First-principles data

* Mo2C in Pbcn, point defect Pt(Mo): optB86b-vdW on r2SCAN geometries (remark: not checked against measurements) solution energy of Pt relative to bulk Pt and bulk Mo 1.59 eV
* amorphous GeS2, one Xe atom, at one cell's lowest site, centred 3.11 Å from the nearest atom of the undisturbed glass, closest contact Xe to Ge 3.43 Å: r2SCAN+rVV10 (remark: not checked against measurements; a learned potential made the glass) incorporation energy relative to the isolated gas species (negative if bound) -0.13 eV, zero-point energy (ZPE) contribution to the energy of solution 0.01 eV
* WN in Pm-3m, point defect Zr(i): optB86b-vdW on r2SCAN geometries (remark: not checked against measurements) solution energy of Zr relative to bulk Zr -1.50 eV
* ZrSi2 in Cmcm, La on Si's site, the lowest of the inequivalent sites: r2SCAN (remark: not checked against measurements) solution energy of La relative to bulk La and bulk Si 3.46 eV
* Al2Pt in Fm-3m, P at a vacancy trap on the Pt sublattice, P coordination: 8 Al, incl. E_f(V_Pt) vs. elemental Pt, P source: PH3, H2 released: r2SCAN (remark: not checked against measurements) solution energy E_sol excluding zero-point energy 1.24 eV, E_sol (with ZPE) 1.04 eV
* Al2Au in Fm-3m, point defect Mn(Au), chemical-potential range limited by precipitation of the pure elements or by vacancies forming spontaneously, without other compounds as competing phases: PBEsol on r2SCAN geometries (remark: not checked against measurements) defect formation energy of dissolved Mn, Au-rich chemical potentials, bulk Mn reference 2.18 eV, defect formation energy of dissolved Mn, Al-rich chemical potentials, bulk Mn reference 0.82 eV
* a-SiOₓ with x = 1.75 and one extra Rh atom, q = +3, EF = Eg/2 above the VBM, average of the lowest-energy sites of all cells: DD-PBE0 on r2SCAN geometries (remark: not checked against measurements; the glass is a bond-switching model; charge or spin leaves the guest in some cells; an electronic state is unsure) solution energy relative to a free rhodium atom 4.57 eV
* Nb2N in P-31m, point defect Ta(Nb), chemical-potential range limited by precipitation of the pure elements or by vacancies forming spontaneously, without other compounds as competing phases: r2SCAN (remark: not checked against measurements) defect formation energy of dissolved Ta, Nb-rich chemical potentials, bulk Ta reference 0.01 eV, defect formation energy of dissolved Ta, N-rich chemical potentials, bulk Ta reference -1.56 eV
* an extra Co atom in amorphous La2O3, charge +2, Fermi level at mid-gap, mean over cells' lowest sites: r2SCAN (remark: not checked against measurements; a learned potential made the glass; the glass settled further in some cells) solution energy relative to bulk Co 0.63 eV, solution energy relative to a free cobalt atom -3.99 eV
* CuAl2 in I4/mcm, V on Al's site, rich limits set by the pure elements or spontaneous vacancies, ignoring other compounds: r2SCAN (remark: not checked against measurements) defect formation energy of dissolved V, Cu-rich chemical potentials, bulk V reference 0.04 eV, defect formation energy of dissolved V, Al-rich chemical potentials, bulk V reference 0.28 eV
* W2C in P-31m, point defect Rh(C), lowest-energy inequivalent site: PBEsol on r2SCAN geometries (remark: not checked against measurements) heat of solution of rhodium (references: bulk Rh, diamond-phase carbon) 4.49 eV
* NbB2 in P6/mmm, point defect Ni(B): optB86b-vdW on r2SCAN geometries (remark: not checked against measurements) solution energy of Ni relative to bulk Ni and bulk B 0.04 eV
* Mo3Si in Pm-3n, Mn on Si's site, rich limits set by the pure elements or spontaneous vacancies, ignoring other compounds: PBEsol on r2SCAN geometries (remark: not checked against measurements) defect formation energy of dissolved Mn, Mo-rich chemical potentials, bulk Mn reference 0.33 eV, defect formation energy of dissolved Mn, Si-rich chemical potentials, bulk Mn reference 1.81 eV
* VN in P-6m2, interstitial Cl, most stable site, Cl takes a site of N and pushes that atom out, Cl next to 6 V and 9 N, host N displaced off the lattice sites, Cl taken from Cl2 gas: RPBE on rescaled r2SCAN geometries (remark: not checked against measurements; the lowest interstitial has a host atom off its site, which may take a high barrier to reach; in the undisturbed crystal it would dissolve less, bind to vacancies much more strongly and perhaps move faster; the small cell strains the interstitial, raising its energy) solution energy E_sol excluding zero-point energy 8.39 eV, dissolution energy with r2SCAN zero-point correction 8.46 eV
* one additional Ni atom in an sp²-bonded amorphous BN network, charge state 0, ground-state site in each structural model, averaged over models: HSE06 on r2SCAN geometries (remark: not checked against measurements; the glass is a bond-switching model; the glass settled further in some cells) solution energy relative to a free nickel atom -2.55 eV
* WC in P-6m2, point defect Cr(i): optB86b-vdW on r2SCAN geometries (remark: not checked against measurements) solution energy of Cr relative to bulk Cr 7.54 eV